First-principles data

When a Zn atom (neighbours O at 1.88, 1.95, 1.97 and 2.08 Å; nearest metal Zn at 2.70 Å; 4.21 Å from the defect) at interstitial H (charge 0; as H on metal; nearest metals Zn at 1.8 Å, Zn at 1.8 Å, Zn at 2.6 Å, Zn at 2.7 Å and Zn at 3.1 Å) in amorphous gallium-zinc oxide (1:5 Ga:Zn) is calculated with HSE06 on r2SCAN geometries (remark: a learned potential made the glass; the structure isn't a minimum in HSE06; this form is never the stable one in HSE06), the local s spin magnetization inside the PAW sphere is -0.002 electrons, the p spin population ρp inside the atom's PAW sphere is 0.001 electrons and the l = 2 spin population in the atom's PAW augmentation sphere is 0.007 electrons. When NO on Mo(321) (A = 1.11 nm²) is calculated with rev-vdW-DF2 (remark: lies above a mixture of thinner and denser layers in rev-vdW-DF2), the φ (coverage 6.3 nm⁻²) is 5.68 eV, the mean Bader charge per adsorbate at 6.3 per nm² is -1.27 e, the φ (coverage 12.6 nm⁻²) is 6.53 eV and the mean Bader charge per adsorbate at 12.6 per nm² is -0.94 e. When the gas-phase reaction BeI2 → BeI + I is calculated with PBE0-D3(BJ) (remark: not checked against measurements), the reaction enthalpy for bond cleavage at 298 K is 377.2 kJ/mol and the molar reaction entropy Δ_rS_m at 298 K and 1 bar is 127 J/(mol K). We ran PBEsol on r2SCAN+rVV10 geometries on a shorted capacitor of polar (Pca21) Hf0.5Zr0.5O2 (001) between W(110) electrodes (8 cation planes thick, ordered alloy, at -1% biaxial strain, bcc W strained to fit the film, abrupt single-domain model, polarization counted from cubic fluorite) (remark: not checked against measurements) and found that its Ez in the film (+z along the out-of-plane polarization) is 1.1 MV/cm. We ran ωB97M-V/SMD//B3LYP-D4 on the aqueous cleavage of the Si-O bond of Si(OSiH3)2(CH3)-OSiH3 (a cluster model of a low-k organosilicate) by acetic acid (1 M etchant, +3 explicit H2O, direct reaction, no adduct formed) (remark: this method missed its lab check) and found that its Gibbs free energy of association of the separated reactants into the reactant complex at 25 °C is 30.1 kJ/mol, its Gibbs energy at 25 °C of the activated complex (forming Si···O, breaking Si···O, transfer of 4 H) minus that of the isolated reactants is 95.0 kJ/mol and its Gibbs free energy of the product complex relative to the separated reactants at 25 °C is 51.7 kJ/mol. We ran CCSD(T)//ωB97X-D3(BJ) on the addition reaction WO2Cl2 + H2 → W(OH)2Cl2 in the gas phase (remark: not checked against measurements; strong spin-orbit coupling is left out) and found that its enthalpy of reaction at 298 K is 141.9 kJ/mol. We ran RPBE-D3//r2SCAN+rVV10 on AlMe2Cl adsorbed on fluorinated wurtzite ZnO(0001), with 5.6 bridging F per nm² (coverage 0.92 per nm², reacted: split into AlC2H6 (on F and Zn) and Cl (on Zn), 1 Al-Cl bond opened) (remark: not checked against measurements; the slab has an unscreened polarization field; counts from the monomer, though the vapour can be largely dimers; other products may be lower) and found that its reactive adsorption energy from the gas (negative if exothermic) is -3.08 eV. When rutile-type TiO2 with 1 Zr substituted for Ti per 8 formula units (P1 phase, (110) film epitaxially constrained to the IrO2 lattice, ideal rutile frame with a ≤ b) is calculated with LDA (remark: the same calculation in PBEsol on the r2SCAN+rVV10 structure missed its lab check; for one orientation of the dopants), the ε∞ along a is 7.29, the ε∞ along b is 7.30 and the high-frequency dielectric constant along c is 7.88.